r2SCAN+U run on CrF₄ in I4₁md, #109 finished: electron effective mass for density of states calculations = 21 m0, effective conduction band density of states (300 K) = 2.3e+21 cm⁻³, energy separation to the next conduction band of the same spin = 1.28 eV, hole effective mass mh* = 9.4 m0, valence-band density-of-states effective mass = 8.2 m0, valence-band effective DOS at room temperature = 5.9e+20 cm⁻³